Task: estimate the PBEsol+SOC result for SrHgSn [P63mc].
Answer: phonon energy ħω below which 50% of the resistivity ρ(77 K) arises 7.3 meV

Task: estimate the r2SCAN result for Sr2N [R-3m].
Answer: phonon energy ħω below which 50% of the resistivity ρ(77 K) arises 13 meV